{"formula": "SiMe2(NMe2)2 adsorbed on bare TiN(100)", "case": "coverage 0.86 per nm², intact", "xc": "r2SCAN+rVV10", "net QTAIM charge of the adsorbate [e]": -0.07, "work function shift upon adsorption [eV]": -0.96}
{"formula": "clean InP(110)", "case": "reaction PH2C(CH3)3(g) → PHC(CH3)3* + H* (dissociative adsorption; PHC(CH3)3 goes to the In atom and H to the P atom) at two bonded surface atoms (bare In and bare P), 1.47 nm² cell", "xc": "RPBE//r2SCAN+rVV10", "remark": "not checked against measurements", "adsorption energy E_ads of the reactant (negative = exothermic) [eV]": -0.27, "ΔE from reactants at infinite separation to product [eV]": -0.04}
{"formula": "amorphous indium gallium zinc oxide with an atomic ratio of In:Ga:Zn = 2:2:1", "case": "O atom (bonded to 3 In and 1 Zn at 1.98 to 2.24 Å), defect-free, quenched sample 1", "xc": "HSE06 on r2SCAN geometries", "remark": "such values missed their lab check; a learned potential made the glass; the sign means little, as η is near 1", "C_Q (e²qQ/h) of ¹⁷O [MHz]": -1.60}
{"formula": "water-solvated [Zn(C₂H₃O₂)₂(H₂O)₄] complex", "case": "octahedral, singlet, ligand bound by 2 carboxyl O; ligand, in any protonation state: acetate", "xc": "B3LYP-D4/C-PCM with 12 explicit outer waters", "average Zn–O(carboxyl) bond length [Å]": 2.135, "average zinc–water bond length [Å]": 2.141, "n_HB donated to outer-shell waters": 5, "n_HB accepted from outer-shell waters": 7}
{"formula": "gaseous ZrCl3(OPh)⁻", "case": "doublet, anion of: trichloro(phenoxo)zirconium", "xc": "ωB97X-D3(BJ)", "net Hirshfeld charge on the Zr atom [e]": 0.43, "Hirshfeld charge per Cl atom [e]": -0.34, "Hirshfeld charge on the phenoxo ligand [e]": -0.40, "Hirshfeld spin population on the Zr atom": 0.84, "Hirshfeld N_α − N_β for each Cl atom": 0.04, "Hirshfeld spin population on the phenoxo ligand": 0.04}
{"formula": "gas-phase reaction LaCp3 + H2O → LaCp2(OH) + CpH", "xc": "ωB97M(2)//PBE0-D3(BJ)", "remark": "not checked against measurements", "reaction enthalpy at 298 K [kJ mol⁻¹]": 58.0}
{"formula": "perovskite SrTiO₃ with 1 Ga substituting for Ti and 1 H interstitial per 4 formula units", "case": "lowest arrangement found, stress-free, space group Pm, pseudocubic axes a ≤ b ≤ c, single domain at 0 K and fixed strain", "xc": "DFT (LDA)", "remark": "the same calculation in r2SCAN+rVV10 missed its lab check; functionals disagree over twofold along one direction; the cell is polar, so this may be a frozen ferroelectric's response; omits the quantum motion that keeps real SrTiO3 non-polar", "minimum eigenvalue of the total (electronic + ionic) dielectric tensor": 53.8, "intermediate principal value of the static permittivity tensor": 94.2, "largest principal zero-frequency dielectric constant": 110}
{"formula": "RuCl(CO)₃⁻ + Cl dissociation channel of electron attachment to an isolated RuCl₂(CO)₃ molecule", "xc": "r2SCAN-D4//ωB97X-D3(BJ)", "remark": "not checked against measurements", "thermochemical threshold at 0 K [eV]": 0.19}
{"formula": "gas-phase reaction HfCpCl3 + cyclo[OSiH2OSiH2OSiH2OSiH2] → Hf(OSiH2OSiH2OSiH2OSiH2Cl)CpCl2", "case": "second reactant: a molecular model of a siloxane ring of four Si; surface modeled: silica", "xc": "transition-state theory with Eckart tunneling on ωB97M-V//ωB97X-D3(BJ)", "remark": "not checked against measurements; part of the path wasn't followed, so the barrier may be higher", "log₁₀ of the second-order rate constant (cm³ molecule⁻¹ s⁻¹) in the infinite-pressure limit at 100 °C": -25.5, "log₁₀ of the second-order rate constant (cm³ molecule⁻¹ s⁻¹) in the infinite-pressure limit at 200 °C": -23.7, "log₁₀ of the second-order rate constant (cm³ molecule⁻¹ s⁻¹) in the infinite-pressure limit at 300 °C": -22.5, "log₁₀ of the second-order rate constant (cm³ molecule⁻¹ s⁻¹) in the infinite-pressure limit at 400 °C": -21.7}
{"formula": "(Ga, P) co-doped rutile TiO₂ with 1 Ga and 1 P on Ti sites in 8 formula units", "case": "lowest arrangement found, stress-free, space group P1, the ideal rutile cell's axes a ≤ b", "xc": "DFT-PBEsol", "remark": "not checked against measurements; functionals give different space groups", "a-axis length [Å]": 4.577, "unit cell parameter b [Å]": 4.579, "cell length c [Å]": 2.897, "formula unit volume V_fu [Å³]": 30.35, "maximum lattice angle deviation from 90° [°]": 1.3}
{"formula": "monoclinic ZrO₂(-111) hydroxylated to 4.5 bridged OH groups/nm²", "case": "N atom (in C9H17N2Zr; bonded to 2 C and Zr, and to Zr of the surface; one of 2 alike) of the adsorbed product of the step O-H* + ZrCp(NMe2)3 → O-Zr(C5H5)(NMe2)2* + HNMe2, coverage 0.75 per nm²", "xc": "HSE06 ΔSCF on r2SCAN+rVV10 geometries", "remark": "not checked against measurements; the product may have lower forms", "nitrogen 1s binding energy minus that of nitrogen bonded to 2 carbon atoms and one zirconium atom in gaseous ZrCp(NMe2)3 [eV]": -0.25}
{"formula": "Pca2_1 Hf₀.₅Zr₀.₅O₂ (101) slab in vacuum (8 cation layers)", "case": "polar axis c, Hf and Zr in alternate planes, with 1 × (Cl⁻ added on the positive face and H⁺ added on the negative face) per 37 Å² cell", "xc": "r2SCAN+rVV10", "remark": "not checked against measurements", "percentage change from bulk in the separation of cation layers 7 and 8 (labelled from the positively polarised face) [%]": -10.4}
{"formula": "amorphous indium gallium zinc oxide with an atomic ratio of In:Ga:Zn = 5:1:6", "case": "O atom (neighbours In at 2.13 Å (which has 6 O), In at 2.17 Å (5 O), In at 2.18 Å (5 O), In at 2.23 Å (6 O)), defect-free, quenched sample 1", "xc": "DFT-r2SCAN", "remark": "not checked against measurements; a learned potential made the glass", "initial-state contribution to the O 1s binding energy shift from the average over O atoms in the defect-free film [eV]": 0.12}
{"formula": "a-InZnO (In:Zn = 1:1)", "case": "Zn atom (bonded to 4 O; 2.64 Å from the defect) at interstitial H (charge +1; as a hydroxyl; nearest metals Zn at 2.4 Å, In at 2.5 Å, Zn at 2.6 Å, In at 2.7 Å and Zn at 2.7 Å)", "xc": "HSE06 on r2SCAN geometries", "remark": "such values missed their lab check; a learned potential made the glass; includes a lasting rearrangement of the glass", "⁶⁷Zn NMR quadrupolar coupling parameter C_Q [MHz]": 19.5}
{"formula": "amorphous HfO2 with 6.7 F per nm²", "case": "reaction Hf* + F* + HNMe2(g) → Hf(NMe2)* + HF(g) at a top Hf atom (originally bonded to 5 F and 1 O), 1.19 nm² cell", "xc": "r2SCAN+rVV10", "remark": "not checked against measurements; one patch of a glass that a learned potential made; the surface is metastable, as it has a lower form", "ligand-uptake reaction energy [eV]": 0.78}
{"formula": "CHNH* → CNH* + H* on the Mo/Si-terminated (110) surface of tetragonal MoSi₂", "xc": "RPBE//rev-vdW-DF2", "remark": "a much lower path may exist", "forward activation barrier from the adsorbed reactant [eV]": 1.30}
{"formula": "the reaction H2* + Cl* → HCl* + H* on Al/Ni-terminated NiAl(110)", "xc": "r2SCAN+rVV10//rev-vdW-DF2", "remark": "the same calculation in rev-vdW-DF2 missed its lab check; DFT didn't follow the whole path", "transition-state energy relative to the separately adsorbed reactants [eV]": 0.85}
{"formula": "Ru", "sg": "P6₃/mmc, no. 194", "case": "molybdenum on a ruthenium site at a coherent twin boundary (CTB) on (10-11)", "xc": "DFT-r2SCAN", "remark": "not checked against measurements", "ΔE_seg (smaller-volume site in the fault plane, negative = segregation favored) [eV]": 0.110, "segregation energy at the lowest-energy site near the fault (negative = bound) [eV]": -0.201}
{"formula": "aqueous cleavage of the Ga-O bond of Ga(OH)2(H2O)-OSn(OH)3 (a cluster model of an oxide of In, Ga, Zn or Sn, such as IGZO or ITO) by acid hydrolysis with H3O⁺", "case": "3 further explicit waters, etchant at 1 mol/L, hydrolysis", "xc": "PBE0-D3(BJ)/SMD//B3LYP-D4", "remark": "this method missed its lab check; the metal has fewer neighbors than in many solids, so may react far more easily than its film; the metal may hold too few waters; ωB97M-V's barriers on metals are below measured ones; forms with a further bridge, which can be much lower, were left out", "effective activation Gibbs energy at 25 °C (maximum rise above the lowest preceding minimum, reactants included) [kJ mol⁻¹]": 39.6, "log10 of the pseudo-first-order Eyring rate constant per bond in s⁻¹ at 25 °C and 1 mol/L etchant": 5.8}
{"formula": "zinc-blende GeSi", "sg": "F-43m", "case": "interstitial O, ordered model, neutral", "xc": "DFT-r2SCAN", "remark": "rough, as an atom is too loosely held to be harmonic", "spring constant for stretching between oxygen and the closest silicon atom [eV/Å²]": 29.5, "spring constant for stretching between oxygen and the closest germanium atom [eV/Å²]": 19.4, "k_stretch(O–Ge) for the 2nd closest Ge atom to O [eV/Å²]": 1.4, "radial force constant k_r between O and each of the 2nd to 3rd closest neighbouring Si atoms [eV/Å²]": 1.1}
{"formula": "reaction 2 NH* → NH2* + N* on N-terminated ε-TaN(10-11)", "xc": "harmonic transition-state theory on rev-vdW-DF2", "remark": "this method missed its lab check on barriers; a much lower path may exist", "log10 of the forward rate constant in s⁻¹ at 200 °C, per site at unit coverages": -8.4, "log10 of the forward rate constant in s⁻¹ at 300 °C, per site at unit coverages": -4.8, "log10 of the forward rate constant in s⁻¹ at 400 °C, per site at unit coverages": -2.2, "log10(k_rev/s⁻¹) at 300 °C, per site at unit coverages": 1.0}
{"formula": "gaseous CrI2⁺", "case": "sextet, rearranged, cation of: chromium diiodide", "xc": "ωB97X-D3(BJ)", "minimum Cr-I distance [Å]": 2.549, "iodine–chromium–iodine angle [°]": 72}
{"formula": "aqueous-phase reaction of HF, aided by H₃O⁺, with the silicon nitride model compound Si(NHSiH₃)₂(NH₂)-NH₂ to break the Si–N bond", "case": "3 further explicit waters, etchant at 1 mol/L, its parts already together, associative path", "xc": "ωB97M-V/SMD//B3LYP-D4", "remark": "this method missed its lab check; rough, as its top isn't a saddle; ωB97M-V's Si-N barriers are far below those from measured etch rates", "effective activation Gibbs energy at 25 °C (maximum rise above the lowest preceding minimum, reactants included) [kJ mol⁻¹]": 37.7, "log₁₀(k_TST/s⁻¹) per bond (25 °C, [preassociated etchant] = 1 M)": 6.2}
{"formula": "aqueous cleavage of the Si-Si bond of SiH(OH)-SiH2 in the ring SiH(OH)(SiH2)4 (a cluster model of amorphous silicon) by F⁻", "case": "3 further explicit waters, etchant at 1 mol/L, associative path", "xc": "PBE0-D3(BJ)/SMD//B3LYP-D4", "remark": "this method missed its lab check; the change with temperature is unreliable", "log10 of the pseudo-first-order Eyring rate constant per bond in s⁻¹ at 80 °C and 1 mol/L etchant": 4.7}